adsorbate-free AlAs(110), reaction PH2C(CH3)3(g) → PHC(CH3)3* + H* (dissociative adsorption; PHC(CH3)3 goes to the Al atom and H to the As atom) at two bonded surface atoms (bare Al and bare As), 1.36 nm² cell / r2SCAN+rVV10 / TS bond length of the new P-Al bond: 2.37 angstrom / TS bond length of the new H-As bond: 1.69 angstrom / saddle-point distance R(P···H) of the bond broken in the reaction: 1.91 angstrom / lower limit on νi of the TS imaginary mode: 690 1/cm